Ti4Co3Cu [Pmmm] | PET-OMat-S (machine-learned potential) | shear modulus (Hill average): 44.58 GPa | Young's modulus (Hill average): 121.7 GPa | Poisson's ratio (Hill average): 0.365 | longitudinal speed of sound in a polycrystal: 5.611 km/s | transverse speed of sound in a polycrystal: 2.590 km/s | elastic Debye temperature: 364.9 K
GaPTe2Se2 [P1] | PET-OMAD-S (machine-learned potential) (remark: doubtful: it relaxed to a cell whose proportions differ from the given one's by over 8%) | shear modulus (Hill average): 13.64 GPa | Young's modulus (Hill average): 33.44 GPa | Poisson's ratio (Hill average): 0.226 | longitudinal speed of sound in a polycrystal: 2.740 km/s | transverse speed of sound in a polycrystal: 1.631 km/s | elastic Debye temperature: 177.6 K
TiTa3Nb4 [P4/mmm] | PET-OMat-S (machine-learned potential) | shear modulus (Hill average): 16.54 GPa | Young's modulus (Hill average): 48.00 GPa | elastic constant C11: 185.6 GPa | elastic constant C12: 162.6 GPa | elastic constant C13: 143.3 GPa | elastic constant C33: 204.4 GPa
SrInZn2Ga [Imm2] | PET-OMAD-S (machine-learned potential) | shear modulus (Hill average): 32.90 GPa | Young's modulus (Hill average): 81.62 GPa | Poisson's ratio (Hill average): 0.240 | longitudinal speed of sound in a polycrystal: 3.906 km/s | transverse speed of sound in a polycrystal: 2.284 km/s | elastic Debye temperature: 272.4 K